DD-PBE0 on HSE06 geometries predicts that a W–vacancy defect pair (WHf–VZr) in ordered Hf0.5Zr0.5O2 [Pc, No. 7] (polar orthorhombic phase, Hf and Zr in alternate (001) planes, charge -1, spin 1/2, about C1 symmetry, nucleus: Hf with 7 O at 2.01 to 2.29 Å, 2.12 Å from the atom with the most spin) (remark: this charge is never the stable one; the isotropic part lacks core polarization) has a Hf-177 isotropic HFCC of -22.0 MHz and a ¹⁷⁷Hf anisotropic hyperfine parameter b (A∥ = a + 2b) of -0.67 MHz.
HSE06 hybrid DFT predicts that a Sn–W defect pair (SnHf–WHf) in m-HfO2 (charge +1, spin 1/2, about C1 symmetry, nucleus: Hf with 7 O at 2.03 to 2.24 Å, 3.29 Å from the atom with the most spin) (remark: hardly checked against measurements for such a metal; the isotropic part lacks core polarization) has a Hf-177 isotropic HFCC of 6.41 MHz and a ¹⁷⁷Hf anisotropic hyperfine parameter b (A∥ = a + 2b) of 0.37 MHz.